Simulation summary

## C11H14ClN3O3S [P-1]
r2SCAN+rVV10 results
formation energy: -0.3 eV per atom

## MnRbAs [P4/nmm]
DFT-HSE06 results
theoretical least direct gap: 1.71 eV

## Zn3Pd2Ca2 [C2/m]
DFT-r2SCAN results
interband ε2 (3 eV): 6.9
interband ε2 (5 eV): 3.9

## Ti2Pt2In [P42/mnm]
DFT-r2SCAN results
field gradient Vzz (In): 9.81 ×10²¹ V/m²
field gradient's asymmetry (In): 0.00
quadrupole coupling size (In): 183 MHz
highest NQR line (In): 30.5 MHz

## Zn2LaPN4 [I-42m]
DFT-r2SCAN results
electrons per atom (filled shells, La 5d): 1.6
band centre from the valence band top (filled shells, La 5d): -3.58 eV
electrons per atom (filled shells, La 4f): 0.2
band centre from the valence band top (filled shells, La 4f): -2.22 eV
electrons per atom (filled shells, Zn 3d): 9.9
band centre from the valence band top (filled shells, Zn 3d): -6.35 eV

## Cu4ErBa2O8 [Cmmm]
DFT-r2SCAN results
elastic constant (C11): 293 GPa
elastic constant (C12): 77.7 GPa
elastic constant (C13): 114 GPa
elastic constant (C22): 151 GPa
elastic constant (C23): 55.9 GPa
elastic constant (C33): 202 GPa

## ordered Sr0.5Ca0.5SnO3 [Pmc2_1]
DFT-r2SCAN results
electrons per atom (filled shells, Sn 5s): 0.6
band centre from the valence band top (filled shells, Sn 5s): -6.34 eV
electrons per atom (filled shells, Sn 5p): 0.9
band centre from the valence band top (filled shells, Sn 5p): -3.48 eV
electrons per atom (filled shells, O 2p): 5.2
band centre from the valence band top (filled shells, O 2p): -1.59 eV

## RuBaPoO6 [P312]
r2SCAN shifted to the HSE06 gap results
refractive index at 589 nm (across c): 1.64
refractive index at 589 nm (along c): 2.36

## NaAg2YCl6 [R3]
r2SCAN+rVV10 results
mean Bader charge (Na): 0.88 e
mean Bader charge (Ag): 0.62 e
mean Bader charge (Y): 2.19 e
mean Bader charge (Cl): -0.72 e

## AlCoMg14O16 [P4/mmm]
r2SCAN+U results
nearest neighbours (Al–O): 1.93 Å
nearest neighbours (Mg–O): 1.96 Å
nearest neighbours (Co–O): 2.10 Å

## Y7Mg [Fm-3m]
DFT-r2SCAN results
states at the Fermi level: 1.40 per eV per atom

## ordered BaSb0.5As0.5 [Cmcm]
r2SCAN+rVV10 results
theoretical band gap with spin-orbit coupling: 0.00 eV

## Sc6Ba5O14 [Cmc2_1]
r2SCAN shifted to the HSE06 gap results
onset of direct absorption at 1 per μm: 5.31 eV
theoretical onset above band gap: 0.24 eV
onset of direct absorption at 10 per μm: 6.24 eV
direct absorption at 589 nm: 0.00 per μm
efficiency of an ideal solar cell 0.5 μm thick by direct absorption: 0.0 %

## ordered CuSb0.5As0.5 [Amm2]
DFT-r2SCAN results
nearest neighbours (Cu–As): 2.48 Å
nearest neighbours (Cu–Cu): 2.50 Å
nearest neighbours (Cu–Sb): 2.58 Å

## C16H16I2O14Zn2 [C2]
r2SCAN+rVV10 results
shear modulus: 10.1 GPa
Young's modulus: 25.9 GPa
Poisson ratio: 0.28
density: 2.37 g/cm³
hydrostatic bulk modulus: 17.5 GPa
universal anisotropy index: 2.2

## C16H12Cl2O2 [P-1]
r2SCAN+rVV10 results
electrons per atom (filled shells, Cl 3p): 5.1
band centre from the valence band top (filled shells, Cl 3p): -2.41 eV